DFT (r2SCAN) predicts that AgMgGaF6 [P-31c] has an electron Frohlich coupling of 3.88, an electron polaron binding of 171 meV, an electron polaron mass of 1.3 m_e and a mean longitudinal polar phonon of 42 meV.
DFT (r2SCAN) gives CsClO3 [R3m] an electron Frohlich coupling of 7.04, a hole Frohlich coupling of 10.8 and a mean longitudinal polar phonon of 24 meV.
DFT (r2SCAN) predicts that Ca4Mg4Fe3H22 [P-43m] has an electron Frohlich coupling of 2.60, an electron polaron binding of 144 meV, an electron polaron mass of 1.6 m_e and a mean longitudinal polar phonon of 53 meV.
DFT (r2SCAN) gives aluminate sodalite Sr4Al6O12Se an electron Frohlich coupling of 3.51, an electron polaron binding of 131 meV, an electron polaron mass of 0.89 m_e and a mean longitudinal polar phonon of 36 meV.